First-principles data

Q: What does DFT-r2SCAN give for tetragonal Mg₄NiGe (P4/nbm)?
A: The E_f is -0.20 eV/atom.

Task: estimate the DFT-r2SCAN result for Ba2CrOsO6 (Fm-3m).
Answer: modulus of elasticity in shear 107 GPa and modulus of elasticity 266 GPa

Q: What does r²SCAN, at 300 K with vibrations give for cubic LiVRuSi (F4̄3m)?
A: The vibrationally corrected r²SCAN volume at room temperature is 12.45 Å³ per atom.

Task: estimate the a model fitted to full electron-phonon transport (PBEsol, on bands fitted to HSE06's) result for tetragonal AgZn₂GaSe₄ (I4̄2m) (carriers: electrons).
Answer: optimal orientation-averaged n-type S²σ from a model fitted to full e-ph matrix elements 7.1 μW/(cm K²)

Q: What does DFT-r2SCAN give for orthorhombic TiMoSi₄ (F222)?
A: The ρ_calc is 5.19 g/cm^3, the ΔE vs. competing phases is 35 meV atom⁻¹, the E_coh is 5.30 eV/atom and the electronic DOS g(EF) is 0.28 per eV per atom.

Task: estimate the DFT-r2SCAN result for rhombohedral ZnAl₁₀O₁₆ (R3m).
Answer: ρ_calc 3.92 g/cm^3, ΔE vs. competing phases 29 meV atom⁻¹ and E_coh 6.24 eV/atom

Task: estimate the DFT-r2SCAN result for rhombohedral La₂HgThO₆ (R3̄m).
Answer: total magnetic moment per atom 0.00 μB per atom

Task: estimate the DFT-r2SCAN result for tetragonal BeCP₂ (I4̄2d).
Answer: total magnetic moment per atom 0.00 μB per atom

Task: estimate the DFT-r2SCAN result for AlBO3 (P6322).
Answer: r2SCAN-calculated ε_inf 3.10

Task: estimate the DFT-HSE06 result for tetragonal Ga₂Se₅ (I4/m).
Answer: computed band gap 2.19 eV

Task: estimate the DFT-r2SCAN result for orthorhombic BaCdSiO₄ (Ama2).
Answer: cell volume per atom 15.7 Å³ per atom

Q: What does r²SCAN+rVV10 give for trigonal K₂HfTe₂Br (P3̄m1)?
A: The plasma frequency anisotropy ωp,mid/ωp,max along the principal axes is 1, the solar absorptance αs (flat surface) is 74 %, the light transmittance τv of a layer of thickness 200 nm under daylight illumination is 5 %, the plasmonic quality factor −ε1/ε2 at 555 nm is 0.00, the reflectance R at λ = 555 nm is 21 % and the variation of reflectance R with polarisation at 555 nm is 2 points.